Relaxed structures from a DFT study of the reaction AlCl3F* → AlCl3* + F* on Al-terminated Al3Ta(110) precovered with 8.6 F per nm²

They can include metastable forms and reference structures, such as a clean host or a free molecule. Learned potentials proposed many of the starting structures, and made any amorphous part.

A slab (Al66F12Ta18), relaxed in rev-vdW-DF2 with the first 48 atoms held:
96
Lattice="10.8783 0 0 -2.7196 12.8247 0 0 0 27.5" pbc="T T F"
Al 1.36 2.138 6
Al 4.079 2.138 6
Al 6.799 2.138 6
Al 9.518 2.138 6
Al -1.36 6.412 6
Al 1.36 6.412 6
Al 4.079 6.412 6
Al 6.799 6.412 6
Al -1.36 10.687 6
Al 1.36 10.687 6
Al 4.079 10.687 6
Al 6.799 10.687 6
Al 0 0 7.36
Ta 2.72 0 7.36
Al 5.439 0 7.36
Ta 8.159 0 7.36
Ta 0 4.275 7.36
Al 2.72 4.275 7.36
Ta 5.439 4.275 7.36
Al 8.159 4.275 7.36
Al 0 8.55 7.36
Ta 2.72 8.55 7.36
Al 5.439 8.55 7.36
Ta 8.159 8.55 7.36
Al 1.36 2.138 8.72
Al 4.079 2.138 8.72
Al 6.799 2.138 8.72
Al 9.518 2.138 8.72
Al -1.36 6.412 8.72
Al 1.36 6.412 8.72
Al 4.079 6.412 8.72
Al 6.799 6.412 8.72
Al -1.36 10.687 8.72
Al 1.36 10.687 8.72
Al 4.079 10.687 8.72
Al 6.799 10.687 8.72
Ta 0 0 10.079
Al 2.72 0 10.079
Ta 5.439 0 10.079
Al 8.159 0 10.079
Al 0 4.275 10.079
Ta 2.72 4.275 10.079
Al 5.439 4.275 10.079
Ta 8.159 4.275 10.079
Ta 0 8.55 10.079
Al 2.72 8.55 10.079
Ta 5.439 8.55 10.079
Al 8.159 8.55 10.079
Al 1.361 2.137 11.458
Al 4.079 2.138 11.457
Al 6.799 2.138 11.459
Al 9.518 2.138 11.457
Al -1.359 6.411 11.458
Al 1.36 6.412 11.457
Al 4.079 6.413 11.458
Al 6.799 6.413 11.458
Al -1.359 10.688 11.457
Al 1.36 10.687 11.457
Al 4.08 10.687 11.458
Al 6.799 10.687 11.459
Ta 2.72 0 12.713
Ta 8.159 0 12.712
Ta 0 4.276 12.714
Ta 5.439 4.275 12.713
Ta 2.719 8.55 12.713
Ta 8.16 8.55 12.712
Al 5.439 0.001 12.893
Al 2.719 4.277 12.893
Al 8.159 4.275 12.895
Al 0.001 8.549 12.891
Al 5.439 8.551 12.894
Al -2.718 12.822 12.893
Al 1.359 2.138 14.22
Al 4.081 2.138 14.219
Al 6.8 2.138 14.223
Al 9.516 2.13 14.22
Al -1.359 6.416 14.221
Al 1.359 6.411 14.22
Al 4.079 6.416 14.22
Al 6.801 6.413 14.221
Al -1.362 10.681 14.22
Al 1.361 10.688 14.219
Al 4.082 10.69 14.221
Al 6.799 10.69 14.221
F 0.001 1.819 15.449
F 2.719 2.454 15.447
F 2.721 6.098 15.449
F 5.44 6.73 15.449
F 0.001 10.37 15.447
F 2.721 11.004 15.449
F 5.439 1.821 15.451
F 8.16 2.452 15.453
F 8.16 6.099 15.451
F 0.001 6.732 15.45
F 5.44 10.371 15.452
F 8.16 11.004 15.451
